Computed values

compound; symmetry; system; theory; remark; result
gaseous Cu(acac)(C2H4); -; name: (acetylacetonato)(ethylene)copper; G0W0@ωB97X-D3(BJ)//ωB97X-D3(BJ); not checked against measurements; "binding energy of occupied level 13, counted from the highest, with levels of like energy grouped 14.2 eV; binding energy of occupied level 14, counted from the highest, with levels of like energy grouped 14.7 eV; binding energy of occupied level 15, counted from the highest, with levels of like energy grouped 15.0 eV; binding energy of occupied level 16, counted from the highest, with levels of like energy grouped 15.1 eV; binding energy of occupied level 17, counted from the highest, with levels of like energy grouped 15.8 eV; binding energy of occupied level 18, counted from the highest, with levels of like energy grouped 16.0 eV"
NbN; Fm-3m; in uniaxial strain normal to (110), lateral lattice held; RPBE; in r2SCAN the structure is unstable, or nearly so, even before it's strained; "true stress at 36% elongation 43.4 GPa; true stress at 39% elongation 43.2 GPa; true stress at 42% elongation 42.7 GPa; true stress at 45% elongation 42.1 GPa"
gas-phase reaction Cu(C5Me5)2 → Cu(C5Me5) + C5Me5; -; -; a collision-limit estimate on ωB97M-V//PBE0-D3(BJ); "not checked against measurements; the functionals disagree widely"; "log₁₀ of the upper-bound high-pressure-limit rate coefficient in s⁻¹ at 200 °C -3.6; log₁₀ of the upper-bound high-pressure-limit rate coefficient in s⁻¹ at 300 °C 0.4; log₁₀ of the upper-bound high-pressure-limit rate coefficient in s⁻¹ at 400 °C 3.2"
baddeleyite-type HfO2; -; nearest-neighbor N_{O}–Nb_{Hf} pair, charge state +1, total spin 1/2, O site with CN = 3 (avg. O–Hf 2.08 Å), point group ≈ C1; PBEsol on HSE06 geometries; this charge is never the stable one; "total hafnium spin population 0.00 electrons; total nitrogen spin population 0.72 electrons; total niobium spin population -0.02 electrons; total oxygen spin population 0.29 electrons"